DFT results

KCrF6 [R-3] by r²SCAN+U -> enthalpy of formation -2.61 eV per atom
BaMg8Cd3S12 [P1, #1] by r²SCANh -> enthalpy of formation -1.49 eV per atom
Mg31VO32 [Pm-3m] by r²SCAN0 -> enthalpy of formation -3.01 eV per atom
Sc8WIn23 [P4/mmm, #123] by r²SCAN -> enthalpy of formation -0.34 eV per atom
ThPtSi [I41md, #109] by r²SCAN -> enthalpy of formation -1.26 eV per atom
FeAl7W8O32 [Cm] by r²SCAN+U -> enthalpy of formation -2.58 eV per atom
HfPt4 [P4/mmm] by r²SCAN -> enthalpy of formation -0.94 eV per atom
NiWO4 [P2/c, #13] by HSE06 -> enthalpy of formation -1.96 eV per atom [expt.: formation enthalpy -1128 kJ/mol, or -1.9482 eV/atom (298 K)]
Ga2Te3 [Cc, #9] by r²SCAN+rVV10 -> enthalpy of formation -0.37 eV per atom [expt.: Ga2Te3 (α, F-43m): formation enthalpy -239 kJ/mol]
Ca7Mg24AlO32 [Fmmm, #69] by r²SCAN0 -> enthalpy of formation -2.91 eV per atom
WCl2 [Cmce, #64] by r²SCAN -> enthalpy of formation -0.93 eV per atom [expt.: formation enthalpy -60 kcal/mol (298 K)]
Ir3Si [I4/mcm, #140] by r²SCAN -> enthalpy of formation -0.40 eV per atom [expt.: formation enthalpy -36.7 kcal/mol (298 K)]
Ba16Hf3ZrTi12O48 [I4mm, #107] by HSE06 -> enthalpy of formation -3.27 eV per atom
Cs2TeO2F4 [I4/mmm, #139] by r²SCAN+rVV10 -> enthalpy of formation -2.32 eV per atom
Y8MnSc18N27 [C2/m] by r²SCANh -> enthalpy of formation -2.01 eV per atom
MnCo5Al2 [P4/mmm, #123] by r²SCAN -> enthalpy of formation -0.33 eV per atom